First-principles data

Crystal & Symmetry & Case & Functional & Remark & Result \\
\hline
α-quartz GeO2 & P3121 & interstitial Mo & DD-RSH-CAM & a lower state may be missing; less sure for a partly filled d or f shell; the host's gap may be too wide; this method missed its lab check & transition level above valence band (+1/0) 5.03 eV; transition level below conduction band (+1/0) 3.35 eV; transition level below conduction band (0/-2) 1.58 eV \\
Ir atom inserted into amorphous GeSe & - & mean over the most stable site of each cell & r²SCAN+rVV10 on r²SCAN geometries & not checked against measurements; a learned potential made the glass & transition level above valence band (+3/+1) 0.09 eV; transition level above valence band (+1/-1) 0.53 eV \\
4H-SiC & - & $\mathrm{P_{Si}}$–$\mathrm{V_{C}}$ complex, C k site and Si k site, total magnetization 0 μB at defect charge +1 and 1 μB at 0, relaxed to a metastable local minimum at charge +1 & DD-r²SCAN & - & transition level above valence band (+1/0) 2.15 eV; transition level below conduction band (+1/0) 1.35 eV \\
TiZrPb$_{2}$O$_{6}$ & No. 160 & $\mathrm{Pt_{Pb}}$ defect, substitutional site 3a, coordination number 9 with O ligands, mean bond length at the site 2.77 Å & HSE06 & spin-orbit coupling matters here, and is left out; less sure for a partly filled d or f shell; the host's gap is unsure & transition level above valence band (+2/0) 0.83 eV; transition level below conduction band (+2/0) 3.09 eV \\